Calculated properties

Task: estimate the HSE06 ΔSCF on r2SCAN+rVV10 geometries result for a C atom (in CH3; bonded to 3 H, and to C of the surface) of reacted GaMe3 (split into C2H6Ga (on O) and C2H6 (with CH3 from the slab, with no bond to the surface)) on OCH₃-terminated α-cristobalite SiO₂(101) (4.9 OCH₃/nm²) (surface coverage 0.61 nm⁻²) (remark: its lab check passed, but had no case like this; other products may be lower).
Answer: BE(C 1s) relative to E_vac of the surface prior to adsorption (single-line experimental calibration) 289.38 eV

Q: What does PBEsol ΔSCF on r2SCAN+rVV10 geometries give for a C atom (in C10H14InO4; bonded to 3 H and C; one of 4 alike) of the adsorbed product of the step O-H* + In(acac)3 → O-In(acac)2* + Hacac on hydroxyl-terminated wurtzite ZnO(0001) with bridging OH at a surface density of 5.6 nm⁻² (surface coverage 0.92 nm⁻²) (remark: its lab check passed, but had no case like this; the slab has an unscreened polarization field; the slab's own field lowers the top's lines by roughly 0.2 eV against the substrate's; the product may have lower forms)?
A: The BE(C 1s) relative to E_vac of the surface prior to adsorption (single-line experimental calibration) is 288.97 eV.

Task: estimate the HSE06 ΔSCF on r2SCAN+rVV10 geometries result for a C atom (in C9H23HfN3; bonded to 3 H and N; one of 3 alike) of the adsorbed product of the step O-Hf(NEtMe)3* + O → O-Hf(NEtMe)2(NMeCHMe)* + OH (earlier: Hf(NEtMe)4 binds at O-H and loses NEtMe as HNEtMe) on monoclinic HfO₂(1̄11) hydroxylated to 2.3 bridged and 2.3 terminal OH groups/nm² (surface coverage 0.76 nm⁻²) (remark: its lab check passed, but had no case like this; the product may have lower forms).
Answer: BE(C 1s) relative to E_vac of the surface prior to adsorption (single-line experimental calibration) 290.26 eV

Task: estimate the r2SCAN ΔSCF on r2SCAN+rVV10 geometries result for a C atom (bonded to H and 2 C, and to Mo of the surface; C-C 1.43 to 1.45 Å, C-surface Mo 2.20 Å; one of 2 alike) of intact adsorbed SiPh(OMe)3 on pristine Mo(110) (surface coverage 0.65 nm⁻²) (remark: its lab check passed, but had no case like this).
Answer: C 1s binding energy (referenced to the Fermi level, calibrated to one measured line) 283.97 eV

Q: What does r2SCAN ΔSCF on r2SCAN+rVV10 geometries give for a C atom (bonded to 2 H, C and Zn, and to Zr of the surface) of intact adsorbed ZnEt2 on hydroxylated monoclinic ZrO2(-111), with 4.5 bridging OH per nm² (coverage 0.75 per nm²) (remark: its lab check passed, but had no case like this; a bond of the surface opens)?
A: The BE(C 1s) relative to E_vac of the surface prior to adsorption (single-line experimental calibration) is 288.23 eV.

Task: estimate the r2SCAN ΔSCF on r2SCAN+rVV10 geometries result for a C atom (bonded to 3 H and O; one of 4 alike) of intact adsorbed Ti(OMe)4 on β-Si3N4(0001) with 6.0 NH2 and 6.0 NH per nm² (coverage 0.67 per nm²) (remark: its lab check passed, but had no case like this).
Answer: BE(C 1s) relative to E_vac of the surface prior to adsorption (single-line experimental calibration) 290.64 eV

Task: estimate the PBEsol ΔSCF on r2SCAN+rVV10 geometries result for a C atom (in C6H17HfN2O; bonded to 2 H, N and C; C-N 1.49 Å, C-C 1.52 Å) of the adsorbed product of the step O-Hf(NEtMe)3* + H2O → O-Hf(NEtMe)2(OH)* + HNEtMe (earlier: Hf(NEtMe)4 binds at O-H and loses NEtMe as HNEtMe) on amorphous InGaZnO₄ with 6.9 OH groups/nm² (surface coverage 0.86 nm⁻²) (remark: its lab check passed, but had no case like this; one small patch, and a learned potential made the glass; the surface is metastable, as it has a lower form; the product may have lower forms).
Answer: BE(C 1s) relative to E_vac of the surface prior to adsorption (single-line experimental calibration) 290.15 eV

Task: estimate the HSE06 ΔSCF on r2SCAN+rVV10 geometries result for a C atom (in C2H6N; bonded to 3 H and N; one of 2 alike) of reacted Ta(NMe2)5 (split into C8H24N4Ta (on Ge) and C2H6N (on Ge)) on bare (100)-oriented germanium surface with asymmetric dimers in a primitive (2×2) pattern (surface coverage 0.78 nm⁻²) (remark: its lab check passed, but had no case like this; other products may be lower).
Answer: BE(C 1s) relative to E_vac of the surface prior to adsorption (single-line experimental calibration) 289.92 eV

Q: What does RPBE ΔSCF on r2SCAN+rVV10 geometries give for a C atom (bonded to H and 2 C, and to Ir of the surface; C-C 1.48 to 1.51 Å, C-surface Ir 2.10 Å; one of 2 alike) of intact adsorbed (1,3-cyclohexadiene)(methylcyclopentadienyl)iridium on bare Ir(111) (coverage 0.98 per nm²) (remark: its lab check passed, but had no case like this; partly dissociated, with a bond stretched by over 18%)?
A: The C 1s binding energy (referenced to the Fermi level, calibrated to one measured line) is 283.66 eV.

Q: What does PBEsol ΔSCF on r2SCAN+rVV10 geometries give for a C atom (in a molecule with no bond to the surface; bonded to 2 N) of intact adsorbed 1,3-dimethylimidazol-2-ylidene on Si(100)-(2×1), with one OH and one H on each dimer, and every OH on the same side of the row (coverage 0.85 per nm²) (remark: the surface is metastable, as it has a lower form; at best metastable, as a reacted form is lower; less sure, as electrons probably drifted into a level that the hole pulls down)?
A: The BE(C 1s) relative to E_vac of the surface prior to adsorption (single-line experimental calibration) is 290.56 eV.

Q: What does PBEsol ΔSCF on r2SCAN+rVV10 geometries give for a C atom (bonded to 2 H, N and C; one of 3 alike) of intact adsorbed NEt3 on hydroxylated anatase TiO₂ (001) facet with 4.7 singly coordinated OH groups per nm² (surface coverage 0.78 nm⁻²) (remark: the real surface's full reconstruction is left out; at best metastable, as a reacted form is lower)?
A: The BE(C 1s) relative to E_vac of the surface prior to adsorption (single-line experimental calibration) is 290.77 eV.

Q: What does RPBE ΔSCF on r2SCAN+rVV10 geometries give for a C atom (in C3H7O; bonded to 3 H and C; one of 2 alike) of reacted iPrOH (split into C3H7O (on Ti) and H (on Ti)) on bare Ti(0001) (coverage 0.84 per nm²) (remark: its lab check passed, but had no case like this; other products may be lower)?
A: The C 1s binding energy (referenced to the Fermi level, calibrated to one measured line) is 285.05 eV.